Calculated properties

MgPtIn, (100) surface slab, around 14 Å in thickness
functional: BEEF-vdW
density of electronic states g(E) within roughly 0.2 eV on either side of the Fermi level: 0.276 states/eV per atom

GaAl2C in P63/mmc
functional: r²SCAN
density of electronic states g(E) within roughly 0.2 eV on either side of the Fermi level: 0.168 states/eV per atom

Ca2Cu2Si in C2/c, (010) surface, 11.0 Å film
functional: HISS
density of electronic states g(E) within roughly 0.2 eV on either side of the Fermi level: 0.291 states/eV per atom

AgIn₈ (101) in I4/mmm, thickness t = 8.2 Å
functional: HSE06
remark: doubtful
density of electronic states g(E) within roughly 0.2 eV on either side of the Fermi level: 0.264 states/eV per atom

Hf2VS4Te2 in C2/m, sheet, 2 layers
functional: HSE06+D3(BJ)
remark: doubtful
density of electronic states g(E) within roughly 0.2 eV on either side of the Fermi level: 0.169 states/eV per atom

MgSc₂Se (112̄0) in R3̄m, thickness t = 7.2 Å
functional: r²SCAN
density of electronic states g(E) within roughly 0.2 eV on either side of the Fermi level: 0.789 states/eV per atom

ScZrCoSi₂ in C2/m
functional: LDA
density of electronic states g(E) within roughly 0.2 eV on either side of the Fermi level: 0.574 states/eV per atom

TiVSn in I4/mmm, (001) surface, 14.3 Å film
functional: HSE12s
density of electronic states g(E) within roughly 0.2 eV on either side of the Fermi level: 0.392 states/eV per atom

CoNbGe₂ (100) in P4/nmm, thickness t = 3.7 Å
functional: PBEsol
density of electronic states g(E) within roughly 0.2 eV on either side of the Fermi level: 0.837 states/eV per atom

Ti₂TaSn in P4/mmm
functional: PBEsol
density of electronic states g(E) within roughly 0.2 eV on either side of the Fermi level: 0.713 states/eV per atom
mean Fermi velocity ⟨vF⟩: 3.523 10⁵ m/s

LaIrIn₂ (001) in Cmcm, thickness t = 12.2 Å
functional: r²SCAN
density of electronic states g(E) within roughly 0.2 eV on either side of the Fermi level: 0.593 states/eV per atom

CaPd₂Zn₂ (100) in I4/mmm, thickness t = 8.2 Å
functional: PBEsol
density of electronic states g(E) within roughly 0.2 eV on either side of the Fermi level: 0.377 states/eV per atom

Co₄PtNi (110) in Pmm2, thickness t = 8.2 Å
functional: LDA
density of electronic states g(E) within roughly 0.2 eV on either side of the Fermi level: 1.150 states/eV per atom
near-EF spin polarization: -68.50 %
maximum atom-resolved spin moment: 1.747 Bohr magnetons

Y2NiZn in Fm-3m, (110) surface, 12.1 Å film
functional: HSE06
density of electronic states g(E) within roughly 0.2 eV on either side of the Fermi level: 0.500 states/eV per atom

HfTa₂NbN₄ (112̄0) in P3m1, thickness t = 7.5 Å
functional: LDA
density of electronic states g(E) within roughly 0.2 eV on either side of the Fermi level: 0.642 states/eV per atom

RuCoCuAl in F4̄3m
functional: HISS
density of electronic states g(E) within roughly 0.2 eV on either side of the Fermi level: 0.286 states/eV per atom
near-EF spin polarization: -3.15 %
maximum atom-resolved spin moment: 1.796 Bohr magnetons